Crystal; Symmetry; Functional; Result
SnAuBa; Pnma, orthorhombic; DFT-PBE; "mass density 8.50 g/cm^3; formation energy ΔEcp relative to the most competing phases 16 meV/atom; cohesive energy (E_coh) 3.40 eV atom⁻¹; N(EF) 0.81 per eV per atom"
Sr4PNI2; P2/m; DFT-r2SCAN; "mass density 4.35 g/cm^3; formation energy ΔEcp relative to the most competing phases 48 meV/atom; cohesive energy (E_coh) 3.68 eV atom⁻¹"